DFT results

formula; symmetry; system; method; result
Ge₅SiN₈; I-4, No. 82; +2.25% shear strain between [100] and [001]; MACE-MPA-0 (machine-learned potential); "energy relative to the unstrained structure 2.350 meV/atom; σ_shear 2.933 GPa"
FeI₂; -; 2D sheet, -2% uniaxial strain along a shortest lattice vector; SevenNet-l3i5 (machine-learned potential); "energy relative to the unstrained structure -30.82 meV/atom; in-plane uniaxial stress (+ tensile, − compressive) 0.941 N/m"
ZrTiO4; I-4m2; -2% biaxial strain in the (001) plane; GGA-PBEsol; "energy relative to the unstrained structure 8.446 meV/atom; average in-plane stress (tensile positive) -5.189 GPa"
Zn₄InScO₇; P6₃/mmc, No. 194; +2% biaxial strain in the (0001) plane; CHGNet 0.3.0 (machine-learned potential); "energy relative to the unstrained structure 7.604 meV/atom; average in-plane stress (tensile positive) 4.556 GPa"